Task: estimate the PBE+D3(BJ) result for Al3Ga3N4As2 (Amm2) (in the Al3Ga3N4P2 lattice).
Answer: average nearest-neighbour interatomic distance 2.006 Å and ⟨d⟩ from the As site to its 5 NNs 2.487 Å

Task: estimate the r2SCAN meta-GGA result for KScPb2O6 (Amm2).
Answer: atomic volume 15 A^3/atom

Task: estimate the DFT-LDA result for Cr5B2Si (I4/mcm) (on the lattice of V5B2Si).
Answer: average DOS within approximately ±0.4 eV of the Fermi level 1.162 states/eV per atom

Task: estimate the rVV10 result for Na2PtH6 (Fm-3m) (+3% equibiaxial strain in (001)).
Answer: atomic volume 11 A^3/atom

Task: estimate the PBE0@PBE result for Ge3Si3N8 (P-6).
Answer: calculated lowest direct bandgap 5.253 eV

Q: What does PBE+U give for SrLaVO4 (Aem2)?
A: The formation enthalpy is -3.2 eV per atom.

Task: estimate the rigid-ion Morse (force field) result for MgZn4O5 (R3m) (-0.5% equibiaxial strain in (0001)).
Answer: strain-induced change in total energy 0.457 meV per atom and mean in-plane stress (negative in compression) -1.258 GPa

Q: What does SevenNet-0+D3(BJ) (machine-learned potential) give for Sb4S3Te3 (C2/m) (ε_[001] = -2.4%, uniaxial)?
A: The strain-induced change in total energy is 1.479 meV per atom and the uniaxial stress σ (positive in tension) is -0.644 GPa.

Task: estimate the HSE06@PBE result for Na2SnWO6 (R-3) (-1.5% biaxial strain in the (0001) plane).
Answer: calculated band gap Eg 4.8 eV

Q: What does GFN1-xTB (tight binding) give for GeSi5 (Amm2)?
A: The atomic volume is 22 A^3/atom.

Q: What does DFT (PBE) give for NaLiNb2S6 (R3)?
A: The electron effective mass m* is 0.61 m0.

Task: estimate the MACE-MPA-0 (machine-learned potential) result for La2MoSbS2 (P-4m2).
Answer: formation enthalpy -1.2 eV per atom

Q: What does r2SCAN meta-GGA give for PtCo2Si6 (Immm)?
A: The average DOS within approximately ±0.2 eV of the Fermi level is 0.247 states/eV per atom.

Q: What does PET-OMat-S (machine-learned potential) give for Co3Ni3Cd2N2 (P-4m2)?
A: The frequency of the lowest Γ-point optical mode (negative values denote imaginary frequencies) is 97.24 cm⁻¹.

Q: What does DFT (PBEsol) give for AuAgMg2 (P4/mmm)?
A: The mass per unit volume is 8.420 g/cm^3, the average nearest-neighbour interatomic distance is 2.830 Å, the lattice parameter along the a axis is 4.567 Å, the unit-cell edge length c is 3.341 Å and the ⟨d⟩ from the Mg site to its 12 NNs is 2.963 Å.

Task: estimate the DFT (PBE) result for AlInB2Sb4 (P-4m2) (+1% equibiaxial strain in (110)).
Answer: strain perpendicular to the (110) plane -0.996 %

Task: estimate the vdW-DF-C09 result for Nb2S3Se (P3m1).
Answer: atomic volume 19 A^3/atom

Task: estimate the PBE+D3(BJ) result for 1T-SnSSe (-0.75% equibiaxial strain in (0001)) (remark: without LO-TO splitting).
Answer: highest optical phonon frequency at Γ 312 cm⁻¹

Q: What does PET-OMat-S+D3(BJ) (machine-learned potential) give for Cd4Mn2Se3Te3 (Pm) (-3.6% equibiaxial strain in (001))?
A: The strain-induced change in total energy is 17.21 meV per atom and the mean in-plane stress (negative in compression) is -2.533 GPa.

Q: What does HSE03 give for NaMnO2 (P-1) (ε_[001] = +1%, uniaxial)?
A: The total magnetic moment per atom is 0.0 μB per atom.

Q: What does PBE+U give for Ba3Ti4Mn2O15 (C2/m)?
A: The total magnetic moment per atom is 0.0 μB per atom.

Task: estimate the DFT (PBE) result for CuAu-ordered GaAlAs2 (P-4m2).
Answer: atomic volume 24 A^3/atom

Q: What does DFT (PBEsol) give for Fe2AuGa (P4/mmm)?
A: The calculated band gap Eg is 0.0 eV.

Task: estimate the PET-MAD-S 1.6+D3(BJ) (machine-learned potential) result for monoclinic HfO2 (P21/c) (-1.5% biaxial strain in the (001) plane).
Answer: strain-induced change in total energy 6.993 meV per atom and mean in-plane stress (negative in compression) -6.405 GPa

Task: estimate the DFT-LDA result for rock-salt CaO (Fm-3m).
Answer: calculated band gap Eg 3.5 eV
Measurements on CaO (Fm-3m) find a band gap of 7.0 eV (NaCl type, approximate value).

Q: What does PET-OMat-S (machine-learned potential) give for SrNiSnH (P4/nmm) (remark: without LO-TO splitting)?
A: The highest optical phonon frequency at Γ is 807 cm⁻¹.

Q: What does rVV10 give for AlB3N4 (Amm2) (under 1 GPa pressure)?
A: The lattice parameter along the a axis is 2.650 Å, the b is 12.77 Å, the unit-cell edge length c is 9.425 Å, the mass per unit volume is 2.404 g/cm^3, the average nearest-neighbour interatomic distance is 1.517 Å and the shortest bond length from N to its first coordination sphere is 1.366 Å.

Q: What does PET-MAD-S 1.6 (machine-learned potential) give for LiSb2 (Cmcm)?
A: The frequency of the lowest Γ-point optical mode (negative values denote imaginary frequencies) is -39.11 cm⁻¹.

Task: estimate the DFT-LDA result for NaTiO2 (R-3m).
Answer: total magnetic moment per atom 0.0 μB per atom

Task: estimate the PET-OMat-S (machine-learned potential) result for Zn3HgSeTe3 (R3m).
Answer: formation enthalpy -0.4 eV per atom

Q: What does PET-OMat-S (machine-learned potential) give for FeCoNi2 (Pmma)?
A: The GH is 93.25 GPa, the polycrystalline Young's modulus (Hill) is 238.6 GPa, the ν (Hill average) is 0.279, the isotropic aggregate VP is 5.889 km/s, the polycrystalline shear wave velocity is 3.259 km/s and the θD^el is 486.4 K.

Q: What does PET-OMat-S+D3(BJ) (machine-learned potential) give for Ga3Al3P5As (P3m1) (-0.5% equibiaxial strain in (0001))?
A: The strain-induced change in total energy is 0.567 meV per atom and the mean in-plane stress (negative in compression) is -0.918 GPa.